Calculated properties

* SrSiAs2 (space group I-42d), (110) surface, 12.6 Å film: MS2 E<sub>vac</sub> − E<sub>CBM</sub> 2.89 eV
* Mn<sub>2</sub>Fe<sub>3</sub>Ni<sub>2</sub> (100) surface (space group C2/m, no. 12), 14.8 Å film: DFT (r2SCAN) (remark: not the ground state) magnetic moment per atom 2.28 Bohr magnetons per atom
* SnZrBr6 (space group C2/m): rVV10 (remark: without LO-TO splitting) highest Γ-point phonon frequency 209 1/cm
* La<sub>5</sub>AsP<sub>3</sub>Sb (space group Cm, no. 8): DFT (PBEsol) mass per unit volume 5.769 g/cc, nearest-neighbor distance averaged over all atoms 2.996 Å, lattice parameter a 14.29 Å, lattice parameter b 4.299 Å, lattice constant c 10.61 Å, angle between the a and c axes of the conventional cell 119.6 degrees
* Nb<sub>6</sub>Mo<sub>5</sub>Rh (space group Immm, no. 71): DFT (r2SCAN) formation energy -0.21 eV atom⁻¹
* Pd<sub>3</sub>Tl<sub>2</sub>S<sub>2</sub> (space group R-3m, no. 166), neutral missing S atom, 28-atom cell: MVS density of states within about 0.4 eV of the Fermi energy 0.514 states/eV per atom
* Hf<sub>2</sub>VS<sub>4</sub>Se<sub>2</sub> (space group P-3m1, no. 164), neutral missing vanadium atom, 36-atom cell, from the pure elements: rVV10 defect formation enthalpy ΔH<sub>f</sub> 3.36 eV
* Ge<sub>5</sub>S<sub>2</sub>Se<sub>2</sub>Te (space group Cm, no. 8), neutral missing Ge atom (next to 1 S, 3 Se and 2 Te), 30-atom cell, from the pure elements: mBEEF (remark: doubtful: it includes the strain energy of another functional's geometry) defect formation enthalpy ΔH<sub>f</sub> -0.05 eV
* CsB3H8 (space group Cmcm), neutral H vacancy (site 1 of 3), 72-atom cell, from the pure elements: DFT (r2SCAN) defect formation enthalpy ΔH<sub>f</sub> 1.70 eV
* CaTaIr (space group P4/nmm), (101) surface, 15.0 Å film: DFT (PBEsol) density of states within about 0.2 eV of the Fermi energy 0.833 states/eV per atom
* Co2Pt2Cu3 (space group C2/m): EAM (force field) atomic volume 12.1 Å^3/atom
* InAlN2 (space group P3m1), neutral N vacancy (next to 3 Al and 1 In), 36-atom cell, from the pure elements: DFT (r2SCAN) defect formation enthalpy ΔH<sub>f</sub> 4.40 eV
* Sc<sub>3</sub>Cu<sub>4</sub>Sn<sub>2</sub> (space group P31m, no. 157), neutral missing Cu atom (6-fold site), 27-atom cell, from the pure elements: DFT (PBEsol) defect formation enthalpy ΔH<sub>f</sub> 1.56 eV
* AlB<sub>2</sub>, film, in (10-11) orientation,, about 10 Å thick, with In for the outermost Al: sX-LDA density of states within about 0.2 eV of the Fermi energy 0.135 states/eV per atom
* Hf<sub>2</sub>S<sub>3</sub>Se (space group Pm, no. 6), 2D sheet, 2 layers: HSE06+D3 nearest-neighbor distance averaged over all atoms 2.548 Å, vertical height h between the lowest and highest atoms 9.250 Å, mean interlayer distance 6.182 Å
* Ga<sub>7</sub>Al<sub>3</sub> (100) surface (space group C2/m, no. 12), 7.4 Å film: HSE12s vacuum work function 4.20 eV